Computed values

Crystal; Symmetry; Functional; Magnetic moment [Bohr magnetons per atom]
cubic KTl₃Cl₄; Im-3m, cubic; r²SCAN+rVV10; 0.00
La4Bi2O; I4/mmm; r²SCAN+rVV10; 0.00